## a-InGaZnO (In:Ga:Zn = 5:1:3), O atom (bonded to 3 In and 1 Zn at 2.01 to 2.44 Å), defect-free, quenched sample 3
DFT (r2SCAN) results
remark: such values missed their lab check; a learned potential made the glass
NQCC C_Q for ¹⁷O: -2.59 MHz
ηQ: 0.79

## amorphous form of In2O3, O atom (bonded to 4 In; 3.91 Å from the defect) at interstitial H (charge +1; as a hydroxyl; nearest metals In at 2.6 Å, In at 2.6 Å, In at 2.9 Å, In at 3.0 Å and In at 3.2 Å)
DFT (r2SCAN) results
remark: such values missed their lab check; a learned potential made the glass; the sign means little, as η is near 1
NQCC C_Q for ¹⁷O: -1.52 MHz
ηQ: 0.91